First-principles data

ScInAlN3 (P3m1, trigonal) / r2SCAN meta-GGA / a-axis lattice constant 3.394 Å / unit-cell parameter c 16.20 Å
TiCu2Al (P63/mmc, hexagonal), Mn_Cu, 1 out of 16 / r2SCAN meta-GGA / a-axis lattice constant 4.101 Å / unit-cell parameter c 7.611 Å / average distance from the impurity site to the 11 nearest atoms 2.564 Å / relative change in volume per atom 0.010 %
Nb (Fd-3m, cubic) / r2SCAN meta-GGA / a-axis lattice constant 7.663 Å / calculated density 8.227 g cm⁻³ / mean nearest-neighbor separation 2.865 Å / mean Nb–neighbor distance (6 nearest neighbors) 2.865 Å; vs measured: Nb (cubic, Im-3m): density 8.57 g/cm³ (298 K)
TaMoRh3Co3 (P-6m2, hexagonal) / r2SCAN meta-GGA / a-axis lattice constant 5.343 Å / unit-cell parameter c 4.271 Å
CsScS2 (R3m), P substituting for S (site 2 of 2), 1 in 14 / r2SCAN meta-GGA / a-axis lattice constant 3.894 Å / unit-cell parameter c 23.97 Å / average distance from the impurity site to the 3 nearest atoms 2.667 Å / relative change in volume per atom 0.884 %
La2Pd2Pb (P4/mbm), Pt substituting for Pd, 1 in 12 / r2SCAN meta-GGA / a-axis lattice constant 8.044 Å / unit-cell parameter c 3.913 Å / average distance from the impurity site to the 9 nearest atoms 3.082 Å / relative change in volume per atom 0.026 %
Ti6PdSn (Pm-3, cubic), Zr_Ti, 1 out of 24 / r2SCAN meta-GGA / a-axis lattice constant 5.151 Å / average distance from the impurity site to the 14 nearest atoms 3.034 Å / relative change in volume per atom 1.172 %
Zr2N2O (I4/mmm) / HSE06 hybrid DFT / a-axis lattice constant 3.998 Å / unit-cell parameter c 11.02 Å / calculated density 4.271 g cm⁻³ / mean nearest-neighbor separation 2.034 Å / separation of the closest pair of atoms 1.955 Å